Simulation summary

Mg:Hf0.5Zr0.5O2, monoclinic P21/c, with Mg on 3.12% of cation sites, compensating V_O on 1.56% and uncompensated V_O on 1.56% of O sites, zero external stress, random alloy modelled by one Zr16Hf15MgO62 SQS
functional: r2SCAN
remark: not checked against measurements
mean static relative permittivity at constant strain: 18.6
mean optical dielectric constant: 4.80
ε_min^S (static, smallest principal value): 15.6
intermediate principal low-frequency dielectric constant at constant strain, ionic plus electronic: 19.4
highest principal static relative permittivity at constant strain: 20.9

alpha-aluminum fluoride in R-3c, Mo dopant on an Al site (Mo_Al)
functional: DD-RSH-CAM
lower end of the stable charge-state range: -3 e

clean Ge(100)-p(2×2) (buckled dimers) + 3.1 HF/nm², recoil ejection of GeF from the surface, GeF group with 3 Ge–Ge bonds to the solid and its Ge at 1.66 Å below the outermost atom, launched as a whole with 6.811 eV along the outward normal, 1.28 nm² surface cell, T = 0 K, single trajectory
functional: r²SCAN molecular dynamics
force on the GeF group directed back towards the surface at 143.8 fs: 0.69 eV/Å
force on the GeF group directed back towards the surface at 178.3 fs: 0.35 eV/Å
force on the GeF group directed back towards the surface at 215.8 fs: 0.25 eV/Å

reaction CoCp2* → Co(cyclo[CCHCHCHCH])(Cp)* + H* on Co/Si-terminated CoSi(100) precovered with 14.1 Si per nm², slab area 1.56 × 10⁻¹⁴ cm² per cell
functional: RPBE//rev-vdW-DF2
Ea from the adsorbed reactant: 0.98 eV
transition-state energy relative to the gas-phase reactant: 0.59 eV
transition-state energy relative to that on the clean surface, both referenced to the gas phase: 0.48 eV